The etch step (*NH)2(*O)SiF + H2O(g) → (*NH)(*O)SiF(OH) + *NH2 (H2O breaking the Si-N back bond; NH in place of two of the site's O neighbours) on OH-terminated α-cristobalite SiO2(101) (4.9 single silanols/nm²) (1.63 nm² cell) was studied in ωB97M-V//r2SCAN+rVV10 with a CCSD(T) cluster correction (remark: not checked against measurements), where its E_ads before reaction (negative = bound) equals -0.58 eV and its E(product) − E(separated reactants) equals -0.03 eV.

Within HSE06-D3(BJ)//r2SCAN+rVV10, the reaction GeH3SiH3(g) + H* → SiH3* + GeH4(g) (exchange with a surface group; the two bonds swap partners) at a surface Ge atom next to Ge on hydrogen-terminated Si(001)-2×1 surface (2.36 nm² cell) (remark: not checked against measurements) is found to have an adsorption energy E_ads of the reactant (negative = exothermic) of -0.52 eV, a reaction energy with reactants and products at infinite separation of -0.37 eV, a net energy change for adsorption plus surface reaction, starting from separated reactants and excluding product desorption of -0.63 eV and an energy change on desorption of the product molecule (adsorbed → gas) of 0.25 eV.

Within rev-vdW-DF2//r2SCAN+rVV10, the ligand transfer F* + Hhfac → hfac* + HF, which hands hfac to a top Mg atom (originally bonded to 5 F) on MgF2 (110) surface (1.58 nm² cell) (remark: not checked against measurements) is found to have an E_ads before reaction (negative = bound) of -1.24 eV and an energy of the separated products relative to the separated reactants, in the most stable surface configuration found of -0.41 eV.

The reaction BCl3(g) + H* → BCl2* + HCl(g) (exchange with a surface group; the two bonds swap partners) at a surface Si atom on H-covered Si(001)-2×1 (2.36 nm² cell) was studied in r2SCAN+rVV10 (remark: not checked against measurements), where its E_ads before reaction (negative = bound) equals -0.26 eV, its energy of the separated products relative to the separated reactants equals 0.59 eV, its E_rxn with the gaseous product still adsorbed, relative to the separated reactants equals 0.40 eV and its energy needed to release the adsorbed product into the gas phase equals 0.18 eV.

Within HSE06-D3(BJ)//r2SCAN+rVV10, the reaction O-H* + SnBr4 → O-SnBr3* + HBr (first ligand exchange) on hexagonal wurtzite ZnO(0001) surface hydroxylated with 5.6 bridge-bonded OH per nm² (1.08 nm² cell) (remark: not checked against measurements; the polar slab has an unscreened field) is found to have an E_ads before reaction (negative = bound) of -3.18 eV, an energy of the separated products relative to the separated reactants of -0.31 eV, an energy of reaction from isolated reactants to isolated products, at the best site identified of -1.51 eV, an E_rxn with the gaseous product still adsorbed, relative to the separated reactants of -0.80 eV and an energy needed to release the adsorbed product into the gas phase of 0.49 eV.

The ligand transfer F* + SiHCl(CH3)2 → Cl* + SiHF(CH3)2, which hands Cl to a top Hf atom (originally bonded to 5 F and 3 O) on m-HfO2(-111) fluorinated to 18.3 F per nm² (1.31 nm² cell) was studied in ωB97M-V//r2SCAN+rVV10 (remark: not checked against measurements; the starting site has a lower form; the surface is metastable, as it has a lower form), where its E_ads before reaction (negative = bound) equals -0.66 eV and its energy change from the separated reactants to the products as adsorbed, desorption not included equals 0.44 eV.

Within HSE06-D3(BJ)//r2SCAN+rVV10, the etch step *Al + *OH + HF(g) → *Al-F + H2O(g) (HF turning OH into H2O) on hydroxylated α-Al2O3(0001), with 5.1 terminal OH and 5.1 bridging OH per nm² (1.37 nm² cell) (remark: not checked against measurements) is found to have an E_ads before reaction (negative = bound) of -0.83 eV, a ΔE (separated reactants → separated products) of -0.49 eV, an energy change from the separated reactants to the products as adsorbed, desorption not included of -1.33 eV and an energy of the desorbed gaseous product relative to its adsorbed state of 0.83 eV.

The etch step (*N)2SiF2 + HF(g) → (*N)SiF3 + *NH (HF breaking the Si-N back bond, with a neighbouring group of the surface as the proton's relay; once the site has reacted with 1 HF; the site also has a dative bond to *NH) on a-Si3N4 surface model with 4.3 NH2 sites and 4.3 NH sites per nm² (at the Si that starts bonded to F at 1.64, F at 1.68, N at 1.86, N at 1.96 and N at 1.97 Å, whose 1.86 Å bond breaks, 1.16 nm² cell) was studied in RPBE//r2SCAN+rVV10 (remark: not checked against measurements; one patch of a glass that a learned potential made; one site of one small amorphous model; the surface is metastable, as it has a lower form), where its adsorption energy E_ads before reaction (negative = exothermic) equals -0.49 eV and its net energy change from non-interacting reactants to product at the preferred site among those tested equals -3.73 eV.